We ran r²SCAN on ZnAs2 (P21/c) and found that its κ$_{ph}$,a (300 K, r2SCAN BTE) is 9.68 W m-1 K-1, its b-axis κ$_{l}$ at T = 300 K obtained by solving the BTE with the r²SCAN functional is 9.36 W m-1 K-1, its κ$_{L}$ along c at 300 K (r2SCAN-BTE) is 12.29 W m-1 K-1, its r2SCAN BTE mean free path Λ$_{50}$ at 50% thermal conductivity accumulation at 300 K is 195.1 nm, its Tr(κ$_{L}$)/3 of the isotopically pure material at 300 K (BTE, r2SCAN functional) is 10.53 W m-1 K-1 and its relative weight of four-phonon processes in the scattering of heat-conducting phonons at 300 K (r2SCAN Boltzmann transport) is 7.0 %.

We ran r²SCAN+rVV10 on Mg4MnS5 (I-4) and found that its largest site-resolved magnetic moment is 4.22 Bohr magnetons, its saturation magnetisation μ_0M_s is 0.00 T and its lowest energy among non-FM spin configurations, referenced to FM is -1 meV per magnetic atom.

We ran r²SCAN on the (30-32) surface of ErPdIn (P-62m) and found that its surface energy is 1.22 J/m^2.

We ran r²SCAN on the (10$\bar{1}$) facet of Sn$_{5}$Te$_{6}$ (C2/m) and found that its WF is 4.73 eV.

When Sc$_{4}$AsSe$_{2}$ (Cmcm) is calculated with r²SCAN, the mass per unit volume is 4.67 g/cm³, the E$_{hull}$ (compound itself excluded from the hull) is 86 meV per atom, the cohesive energy is 4.88 eV atom⁻¹ and the DOS at E$_{F}$ is 0.67 per eV per atom.

We ran r²SCAN on the (311) facet of WMo$_{3}$ (Fm$\bar{3}$m) and found that its WF is 3.91 eV.

We ran r²SCAN, averaged at 300 K, over all directions on Na$_{2}$Se$_{2}$O$_{7}$ (P$\bar{1}$) and found that its average effective mass of holes is 9.38 mₑ.

We ran the bands' velocities (r²SCAN, with PBEsol's spin-orbit correction) on TaMoTe4 (Pmn21) and found that its plasma energy ħω_p calculated with r2SCAN, including any SOC shift is 2.12 eV.